clean h-La2O3(0001) surface, ordered monolayer of the sulfonic acid C4H10O3S (R-SO3H → RSO3* + H*, R = butyl, H* on a surface anion), 3.74 molecules per nm², 2 per cell by r²SCAN+rVV10 on rev-vdW-DF2 geometries (remark: this kind of calculation missed its lab check; such changes were mostly too negative; includes a rearrangement of the surface) => WF shift vs. uncoated substrate (flat-band vacuum-level step) -0.64 eV
bare (110)-oriented tungsten surface, ordered monolayer of the carboxylic acid C11H5F17O2 (R-COOH → RCOO* + ½ H2, R = 1H,1H,2H,2H-perfluorodecyl), 3.54 molecules per nm², 1 per cell by rev-vdW-DF2 (remark: this kind of calculation missed its lab check; such changes were mostly too negative; a carboxylate has bent over, and binds through its carbon too) => Φ_coated − Φ_uncoated 0.57 eV
bare (111)-oriented aluminum surface, ordered monolayer of the phosphonic acid C7H9O3P (R-PO(OH)2 → RPO3H* + ½ H2, R = benzyl), 3.63 molecules per nm², 1 per cell by rev-vdW-DF2 (remark: this kind of calculation missed its lab check; such changes were mostly too negative; a thicker slab binds a little more weakly) => Φ_coated − Φ_uncoated -1.48 eV
bare (111)-oriented platinum surface, ordered monolayer of the phosphonic acid C4H11O3P (R-PO(OH)2 → RPO3* + H2, R = butyl), 3.75 molecules per nm², 1 per cell by BEEF-vdW on rev-vdW-DF2 geometries (remark: this kind of calculation missed its lab check; such changes were mostly too negative) => Φ_coated − Φ_uncoated -1.20 eV
bare (111)-oriented nickel surface, ordered monolayer of the carboxylic acid C7H5F9O2 (R-COOH → RCOO* + ½ H2, R = 1H,1H,2H,2H-perfluorohexyl), 2.4 molecules per nm², 1 per cell by optB88-vdW on rev-vdW-DF2 geometries (remark: this kind of calculation missed its lab check; such changes were mostly too negative; noisy by about 0.05 eV) => Φ_coated − Φ_uncoated 0.33 eV
bare Ta(110), ordered monolayer of C6H6O (R-OH → RO* + ½ H2, R = phenyl), 3.72 molecules per nm², 2 per cell by r²SCAN+rVV10 on rev-vdW-DF2 geometries (remark: this kind of calculation missed its lab check; such changes were mostly too negative; a ring has leant over, and binds through its carbons) => Φ_coated − Φ_uncoated -2.05 eV
bare (110)-oriented copper surface, ordered monolayer of the phosphonic acid C10H6F17O3P (R-PO(OH)2 → RPO3H* + ½ H2, R = 1H,1H,2H,2H-perfluorodecyl), 3.72 molecules per nm², 2 per cell by rev-vdW-DF2 (remark: this kind of calculation missed its lab check; such changes were mostly too negative; a thicker slab binds a little more weakly) => Φ_coated − Φ_uncoated 0.95 eV
unfunctionalized MgO(100), ordered monolayer of the sulfonic acid C18H38O3S (R-SO3H → RSO3* + H*, R = octadecyl, H* on a surface anion), 3.79 molecules per nm², 1 per cell by BEEF-vdW on rev-vdW-DF2 geometries (remark: this kind of calculation missed its lab check; such changes were mostly too negative) => WF shift vs. uncoated substrate (flat-band vacuum-level step) 0.96 eV
bare (111)-oriented rhodium surface, ordered monolayer of the alcohol C12H26O (R-OH → RO* + ½ H2, R = dodecyl), 4.02 molecules per nm², 1 per cell by r²SCAN+rVV10 on rev-vdW-DF2 geometries (remark: this kind of calculation missed its lab check; such changes were mostly too negative) => Φ_coated − Φ_uncoated -1.37 eV
bare monoclinic ZrO2(-111), ordered monolayer of the carboxylic acid C12H25NO2 (R-COOH → RCOO* + H*, R = 11-aminoundecyl, H* on a surface anion), 4.51 molecules per nm², 2 per cell by optB88-vdW on rev-vdW-DF2 geometries (remark: this kind of calculation missed its lab check; such changes were mostly too negative) => WF shift vs. uncoated substrate (flat-band vacuum-level step) -1.93 eV
bare TiC(100), ordered monolayer of the carboxylic acid C7H6O2 (R-COOH → RCOO* + ½ H2, R = phenyl), 3.06 molecules per nm², 2 per cell by optB88-vdW on rev-vdW-DF2 geometries (remark: this kind of calculation missed its lab check; such changes were mostly too negative; noisy by about 0.05 eV) => Φ_coated − Φ_uncoated -0.72 eV
bare (10-10)-oriented ruthenium surface, ordered monolayer of the thiol C12H26S (R-SH → RS* + ½ H2, R = dodecyl), 4.36 molecules per nm², 1 per cell by rev-vdW-DF2 (remark: this kind of calculation missed its lab check; such changes were mostly too negative) => Φ_coated − Φ_uncoated -1.10 eV